Computed values

- ZnS in the cubic F-43m structure with 6.25% of the Zn atoms replaced by Ga (1.6×10²¹ cm⁻³), neutral dopants on a regular lattice, r2SCAN cell of the dopant-free crystal, SOC off: r2SCAN (remark: not checked against measurements; its carriers are neither clearly free nor bound) ΔEV on doping (host-core aligned) -0.027 eV, fraction of spectral weight preserved at the valence band edge 98 %, atom-projected weight of Ga at the valence band edge EV 0.5 %, valence band edge spin splitting (minority minus majority) 0.027 eV
- SiF2N(CH3)2* → SiFN(CH3)2* + F* on the Mo/Si-terminated (110) surface of tetragonal MoSi2: harmonic transition-state theory on optB88-vdW//rev-vdW-DF2 (remark: the same calculation in rev-vdW-DF2 missed its lab check on barriers) log10 of the forward rate constant in s⁻¹ at 200 °C 2.5, log10 of the forward rate constant in s⁻¹ at 300 °C 4.5, log10 of the forward rate constant in s⁻¹ at 400 °C 5.9, log10 of the site-normalized backward rate constant in s⁻¹ at unit coverages, 300 °C 10.1